DFT results

Formula & Space group & Theory & Volume [Å3/atom] \\
\hline
2H-GaSb & - & PBE & 30.0 \\
B3AsSb2 & P3m1 & PET-OMAD-S+D3(BJ) (machine-learned potential) & 16.0 \\